DFT results

formula & space group & system & theory & remark & surface energy per unit area [J/m²] \\
\hline
Lu$_{2}$Zr$_{2}$O$_{7}$ & C2/m, #12 & (021) slab & r2SCAN+rVV10 & - & 1.35 \\
Ba$_{2}$Ag$_{5}$Sn$_{3}$ & Ibam, #72 & (011) slab & r2SCAN+rVV10 & - & 0.81 \\
Ca$_{2}$CrNbO$_{6}$ & P2$_{1}$/c, #14 & (11$\bar{3}$) slab & r2SCAN & - & 1.49 \\
Ho$_{2}$RuIr$_{3}$ & P6$_{3}$/mmc, #194 & (10$\bar{1}$1) slab & r2SCAN & - & 2.16 \\
Zn$_{16}$SnSi$_{16}$Sb$_{31}$ & C2, #5 & (310) slab & r2SCAN & - & 0.69 \\
Lu$_{2}$In & P6$_{3}$/mmc, #194 & (21$\bar{3}$0) slab & r2SCAN & - & 1.12 \\
La$_{6}$Ir$_{2}$Cu & P$\bar{3}$1m, #162 & (10$\bar{1}$2) slab & r2SCAN & - & 0.71 \\
RuIn$_{32}$As$_{7}$P$_{24}$ & P1, #1 & (10$\bar{1}$) slab & r2SCAN & - & 0.65 \\
NaAg$_{15}$Al$_{16}$Se$_{8}$S$_{24}$ & P1, #1 & (1$\bar{1}$0) slab & r2SCAN & - & 0.57 \\
DySb & Fm$\bar{3}$m, #225 & (100) slab & r2SCAN & - & 0.62 \\
Sr$_{3}$WO$_{6}$ & R$\bar{3}$, #148 & (01$\bar{1}$2) slab & r2SCAN & - & 0.94 \\
Ni3RuGe4 & Pm & (101) surface, no spin & r2SCAN & - & 1.63 \\
Nb$_{2}$Ir$_{6}$B & Fm$\bar{3}$m, #225 & (110) slab & r2SCAN & - & 2.54 \\
chalcopyrite LiInSe$_{2}$ & I$\bar{4}$2d, #122 & (101) slab & r2SCAN & - & 0.48 \\
Sr$_{3}$MoN$_{4}$ & Pbca, #61 & (100) slab & r2SCAN & - & 0.76 \\
Y$_{8}$Sc$_{7}$GaO$_{24}$ & P$\bar{1}$, #2 & (1$\bar{1}$0) slab & r2SCAN & - & 1.45 \\
TiTaAl6 & P4/mmm & (001) surface & r2SCAN & - & 2.12 \\
RbSH & I4/m, #87 & (101) slab & r2SCAN+rVV10 & - & 0.27 \\
Zn$_{8}$Ta$_{15}$MoN$_{32}$ & P1, #1 & (011) slab & r2SCAN & - & 1.99 \\
In2TeS2 & I41md & (101) surface & r2SCAN & may be polar & 0.48 \\
Zr3TiMo8O32 & C2 & (101) surface & r2SCAN & - & 0.65 \\
NdMn$_{4}$Si$_{2}$ & Cmmm, #65 & (130) slab & r2SCAN & - & 1.42 \\
Mo$_{2}$BeB & Amm2, #38 & (015) slab & r2SCAN & - & 3.58 \\
Bi31OsO32Se16 & P4mm & (001) surface & r2SCAN & - & 0.32 \\
ordered Hg$_{0.2}$Cd$_{0.8}$O & I4/m, #87 & (100) slab & r2SCAN & - & 0.89 \\
Fe$_{9}$Co$_{7}$ & Pm$\bar{3}$m, #221 & (110) slab & r2SCAN+rVV10 & - & 3.03 \\
FeCo$_{4}$Ni$_{4}$ & I4/mmm, #139 & (301) slab & r2SCAN & - & 2.25 \\
LiCeZnAs2 & P3m1 & (10-12) surface & r2SCAN+rVV10 & - & 0.78 \\
Hf$_{15}$PdC$_{8}$N$_{8}$ & P1, #1 & (01$\bar{1}$) slab & r2SCAN & - & 2.33 \\
TiOF & P4$_{2}$/m, #84 & (120) slab & r2SCAN & - & 0.73 \\
Bi$_{7}$O$_{5}$F$_{11}$ & C2, #5 & (010) slab & r2SCAN & - & 0.43 \\
Ti$_{5}$TaN$_{6}$ & C2/m, #12 & (131) slab & r2SCAN & - & 1.46 \\